DFT results

formula	symmetry	system	theory	remark	result
wurtzite gallium nitride	P6_3mc	substitutional boron on the gallium site next to substitutional beryllium on the gallium site (B(Ga)–Be(Ga)), charge 0, spin 1/2, about Cs symmetry, nucleus: Ga with 4 N at 1.94 to 1.98 Å, 4.02 Å from the atom with the most spin, mean of 2 alike	HSE	-	⁶⁹Ga quadrupole coupling constant -8.50 MHz; EFG asymmetry parameter η 0.39; atomic spin population (Voronoi partitioning) 0.004 electrons; PAW-sphere p spin population of the atom 0.003 electrons; d contribution to the site's PAW-sphere spin magnetisation 0.001 electrons
beta-Ga2O3	C2/m	F on O's site next to Fe on Ga's site, charge 0, spin 2, on the O site with 3 Ga at a mean 1.91 Å and the Ga site with 6 O at a mean 2.00 Å, about C1 symmetry, nucleus: Ga with 4 O at 1.82 to 1.87 Å, 3.3 Å from the atom with the most spin	r2SCAN on HSE06 geometries	-	⁶⁹Ga quadrupole coupling constant 17.6 MHz; atomic spin population (Voronoi partitioning) 0.005 electrons
4H-silicon carbide	-	substitutional gallium on the silicon site next to interstitial hydrogen (Ga(Si)–H(i)), 4H polytype, charge -1, spin 1/2, on the quasi-cubic site of Si, about Cs symmetry, nucleus: Ga with 4 C at 1.99 to 2.01 Å, part of the defect, 2.42 Å from the atom with the most spin	HSE	this charge is never the stable one	⁶⁹Ga quadrupole coupling constant -3.55 MHz; EFG asymmetry parameter η 0.48; atomic spin population (Voronoi partitioning) 0.008 electrons; local s-channel spin population (PAW-sphere projection) 0.004 electrons; PAW-sphere p spin population of the atom 0.005 electrons
sapphire (aluminum oxide)	-	substitutional gallium on the aluminum site next to a vacant aluminum site (Ga(Al)–Va(Al)), charge -1, spin 1, about C1 symmetry, nucleus: Ga with 6 O at 1.81 to 2.19 Å, part of the defect, 6.56 Å from the atom with the most spin	HSE	-	⁶⁹Ga quadrupole coupling constant -18.2 MHz; EFG asymmetry parameter η 0.65; atomic spin population (Voronoi partitioning) 0.000 electrons
MgO (magnesium oxide)	Fm-3m	substitutional gallium on the magnesium site next to substitutional nitrogen on the oxygen site (Ga(Mg)–N(O)), charge -1, spin 1/2, about C4v symmetry, nucleus: Ga with 1 N at 1.90 Å and 4 O at 2.22 Å, part of the defect and with the most spin	DD-PBE0 on HSE06 geometries	this charge is never the stable one	⁶⁹Ga quadrupole coupling constant -68.1 MHz; atomic spin population (Voronoi partitioning) 0.422 electrons
wurtzite aluminum nitride	P6_3mc	substitutional gallium on the aluminum site next to the nitrogen self-interstitial (Ga(Al)–N(i)), charge +2, spin 1/2, about C1 symmetry, nucleus: Ga with 3 N at 1.86 to 1.87 Å, part of the defect, 2.44 Å from the atom with the most spin	r2SCAN on HSE06 geometries	-	⁶⁹Ga quadrupole coupling constant 105 MHz; atomic spin population (Voronoi partitioning) -0.001 electrons